Calculated properties

crystal & case & method & remark & log10 of the diffusion pre-exponential factor D$_0$ in cm²/s, charge state +1, 100 to 400 °C \\
\hline
interstitial H in amorphous Ga-Zn oxide (Ga:Zn = 5:1) & 174-atom sample no. 4 & HSE06 + transition-state theory with r2SCAN prefactors & a learned potential made the glass; the activation energy is too high, to judge by measurements & -1.0 \\